DFT results

formula; symmetry; case; functional; remark; result
3R-MoS₂; -; Cr substitutional on Mo (Cr_Mo); hybrid DFT (HSE06); "less sure for a partly filled d or f shell; a charge may not be stable; this method missed its lab check"; "transition level above valence band (-1/-2) 1.29 eV; transition level below conduction band (-1/-2) 0.05 eV"
alpha-Ge; -; Ge vacancy paired with a F interstitial defect (V_Ge–Fᵢ), N↑ − N↓ equivalent to 1 μB at q = 0 and 2 μB at q = -1; DD-r2SCAN; the spin is unsure; "transition level above valence band (0/-1) 0.25 eV; transition level below conduction band (0/-1) 0.45 eV"
tungstenite (WS₂); P6₃/mmc, #194; Y substitutional on W (Y_W); hybrid DFT (HSE06); not checked against measurements; "transition level above valence band (-1/-2) 0.96 eV; transition level below conduction band (-1/-2) 0.63 eV"
alpha-GeTe; R3m; Sb on Ge's site; r2SCAN+rVV10 with HSE06 band edges + a hydrogenic model with r2SCAN's band mass; "spin-orbit coupling matters here, and is left out; this method missed its lab check"; "transition level above valence band (+1/0) 0.72 eV; transition level below conduction band (+1/0) 0.00 eV"
alpha-quartz SiO₂; P3₂21, #154; C interstitial defect (Cᵢ), N↑ − N↓ equivalent to 1 μB at q = -1 and 0 μB at q = -2; HISS; this method missed its lab check; "transition level above valence band (-1/-2) 7.71 eV; transition level below conduction band (-1/-2) 1.26 eV"
bixbyite Sc₂O₃; -; B substitutional on O (B_O); r2SCAN with HSE06 band edges; "an unsure finite-size correction; the host's gap may be too narrow; the carriers probably lie mostly on the host's atoms"; "transition level above valence band (+5/+3) 2.73 eV; transition level below conduction band (+5/+3) 2.96 eV"
C; Fd-3m; interstitial Mn; G0W0 from r2SCAN + r2SCAN relaxation energies; "a lower state may be missing; less sure for a partly filled d or f shell; the host's gap may be too narrow; not converged with the cell's size; not checked against measurements"; transition level above valence band (+1/0) 2.14 eV
cubic SrTiO3; Pm-3m; interstitial As; DD-RSH-CAM; "a lower state may be missing; an unsure finite-size correction; this method missed its lab check"; "transition level above valence band (+5/+3) 2.30 eV; transition level below conduction band (+5/+3) 1.96 eV"